Q: What does DFT-r2SCAN give for antiperovskite Co3MgC?
A: The mean Bader basin volume (Mg) is 5.1 Å³, the mean Bader basin volume (Co) is 13.3 Å³ and the mean Bader basin volume (C) is 8.5 Å³.

Task: estimate the DFT-r2SCAN result for Y2Pt5Ga (I4mm).
Answer: states at Fermi level with spin-orbit coupling 0.32 per eV per atom

Q: What does DFT-r2SCAN give for Ti2ZrTe (No. 63)?
A: The electrons per atom (filled shells, Te 5p) is 4.3 and the band centre from the Fermi level (filled shells, Te 5p) is -5.44 eV.

Q: What does DFT-r2SCAN give for Rh3Y2Ge5 (No. 72)?
A: The magnetisation is 0.009 T and the spin polarisation at Fermi level is 9 %.

Task: estimate the DFT-r2SCAN result for Ir3RhLa2Sb4 (No. 115).
Answer: states at Fermi level with spin-orbit coupling 0.60 per eV per atom

Task: estimate the DFT-r2SCAN result for Ni9La2Ba (No. 166).
Answer: states at the Fermi level 0.61 per eV per atom

Q: What does DFT-r2SCAN give for MoGdO5 (No. 14)?
A: The electron mass (at 15° from the normal to the bc plane) is 2.3 m_e, the electron mass (at 15° from c) is 2.8 m_e and the electron mass (along b) is 34 m_e.

Task: estimate the r2SCAN+U+rVV10 shifted to the HSE06 gap result for RbBe2MnCl8 (P-1).
Answer: calculated onset above band gap 0.14 eV, onset of direct absorption at 10 per μm 1.36 eV, direct absorption at 589 nm 7.9 per μm and efficiency of an ideal solar cell 0.5 μm thick by direct absorption 28.0 %

Task: estimate the r2SCAN+U result for serrabrancaite (MnPO4·H2O).
Answer: quadrupole coupling size (H) 0.218 MHz, highest NQR line (H) 0.168 MHz, field gradient Vzz (P) -0.90 ×10²¹ V/m² and field gradient's asymmetry (P) 0.93

Q: What does DFT-r2SCAN give for InPd2Mg (No. 123)?
A: The interband ε2 (3 eV) is 5.7 and the interband ε2 (5 eV) is 5.7.

Q: What does DFT-r2SCAN give for Sn2Ni2Ba (No. 12)?
A: The unscreened plasma energy of free electrons is 3.60 eV, the least unscreened plasma energy over polarisations is 3.46 eV, the lowest plasmon is 11.56 eV, the plasmonic quality −ε1/ε2 at 633 nm is 0.25, the sunlight absorbed by an opaque piece is 47 % and the daylight through a 10 nm film is 41 %.

Task: estimate the DFT-r2SCAN result for the 189Os Mössbauer spectrum of Na2GeOsO6 (No. 1).
Answer: isomer shift against a source of ¹⁸⁹Ir (Os) -1.02 mm/s

Q: What does DFT-r2SCAN give for Ga2Pt3Sc (No. 194)?
A: The plasma frequency is 4.57 eV, the rms Fermi velocity is 6.61 ×10⁵ m/s, the resistivity times mean free path is 17.4 ×10⁻¹⁶ Ω m², the lowest plasma frequency is 3.28 eV, the highest plasma frequency is 5.09 eV and the resistivity times mean free path along best axis is 14.6 ×10⁻¹⁶ Ω m².

Q: What does DFT-r2SCAN give for ZrHf3As2P2 (No. 156)?
A: The nearest neighbours (Hf–P) is 2.56 Å, the nearest neighbours (Zr–P) is 2.59 Å and the nearest neighbours (Hf–As) is 2.75 Å.

Q: What does r2SCAN+rVV10 give for TlPmMgBr6 (P-31c) (remark: 4f levels left out)?
A: The energy above hull is 63 meV/atom, the density is 4.58 g/cm³ and the formation energy with spin-orbit coupling is -1.681 eV/atom.

Q: What does DFT-r2SCAN give for the 151Eu Mössbauer spectrum of EuMoO4F (P21/c)?
A: The isomer shift against EuF3 (Eu) is 1.7 mm/s.

Task: estimate the DFT-r2SCAN result for Sc6MgBi2 (P-62m).
Answer: plasma frequency 2.05 eV, rms Fermi velocity 2.14 ×10⁵ m/s, resistivity times mean free path 27.8 ×10⁻¹⁶ Ω m², lowest plasma frequency 1.64 eV, highest plasma frequency 2.68 eV and resistivity times mean free path along best axis 17.3 ×10⁻¹⁶ Ω m²

Q: What does r2SCAN+U give for Cs2NpF8 (I4/mmm)?
A: The mean Bader basin volume (Cs) is 35.8 Å³, the mean Bader basin volume (Np) is 13.2 Å³ and the mean Bader basin volume (F) is 15.6 Å³.

Q: What does DFT-r2SCAN give for Pt2PdMg3Sc3 (No. 189)?
A: The interband ε2 (0.5 eV) is 108, the interband ε2 (0.75 eV) is 60, the interband ε2 (1 eV) is 35, the interband ε2 (1.25 eV) is 20, the interband ε2 (1.5 eV) is 21 and the interband ε2 (2 eV) is 17.

Q: What does r2SCAN+U give for Ba2Mn2O5 (Pbam)?
A: The mean spins with what they induce (Mn) is 4 μB.

Task: estimate the DFT-r2SCAN result for Zn5Cu (No. 8).
Answer: permittivity at 633 nm (ε1) -2.3 and permittivity at 633 nm (ε2) 43

Task: estimate the r2SCAN+rVV10 result for SnZnBa2Te5 (No. 36).
Answer: volume 34.7 Å³ per atom

Q: What does r2SCAN+rVV10 give for PbS (No. 139)?
A: The nearest neighbours (Pb–S) is 2.67 Å.

Q: What does r2SCAN+rVV10 give for Ga2GePo (I-42d)?
A: The sunlight absorbed by an opaque piece is 56 %, the daylight through a 10 nm film is 30 %, the width of hyperbolic range is 0.00 eV and the mean interband ε2 from 800 to 2500 nm is 4.1.

Task: estimate the DFT-r2SCAN result for GaMg2Sr (No. 63).
Answer: mean Bader charge (Sr) 1.26 e, mean Bader charge (Mg) 0.85 e and mean Bader charge (Ga) -2.95 e

Q: What does DFT-r2SCAN give for In3RhMgLa (No. 51)?
A: The electrons per atom (filled shells, La 5d) is 2.2, the band centre from the Fermi level (filled shells, La 5d) is -2.09 eV, the electrons per atom (filled shells, La 4f) is 0.2, the band centre from the Fermi level (filled shells, La 4f) is -1.25 eV, the electrons per atom (filled shells, Rh 4d) is 8.5 and the band centre from the Fermi level (filled shells, Rh 4d) is -2.23 eV.

Task: estimate the r2SCAN+U result for columbite-(Fe) (Nb2FeO6).
Answer: gap slope with pressure -31.9 meV/GPa, calculated gap slope with log volume 5.01 eV, calculated least direct gap slope with log volume 4.92 eV, log moment slope with log volume 0.00 and hydrostatic bulk modulus 157 GPa

Q: What does r2SCAN+U+rVV10 give for CsV(C2O4)2·6H2O (C2/m)?
A: The distance to the next valence band of its spin is 0.09 eV and the distance to the valence top of the other spin is 1.03 eV.

Task: estimate the DFT-r2SCAN result for Ga2ZnTi6 (No. 12).
Answer: interband ε2 (3 eV) 15 and interband ε2 (5 eV) 7.2

Task: estimate the DFT-r2SCAN result for GaAg3Sc4 (No. 123).
Answer: absorption of a small sphere in water (400 to 700 nm) 23 μm²/μm³ and absorption of a small sphere in water (700 to 1350 nm) 8.2 μm²/μm³

Q: What does DFT-HSE06 give for Ba2MgSe3 (Pnma)?
A: The calculated least direct gap is 2.85 eV, the calculated band gap with spin-orbit coupling is 2.73 eV and the calculated least direct gap with spin-orbit coupling is 2.73 eV.

Q: What does DFT-r2SCAN give for InAu2La2 (No. 127)?
A: The electrons per atom (filled shells, La 5d) is 2.2, the band centre from the Fermi level (filled shells, La 5d) is -2.49 eV, the electrons per atom (filled shells, La 4f) is 0.2, the band centre from the Fermi level (filled shells, La 4f) is -2.10 eV, the electrons per atom (filled shells, Au 5d) is 9.5 and the band centre from the Fermi level (filled shells, Au 5d) is -5.06 eV.